First-principles data

## Sr2CuZn7 in C222
r2SCAN+rVV10 results
mean density of states in a window of roughly ±0.4 eV centred on EF: 0.477 states/eV per atom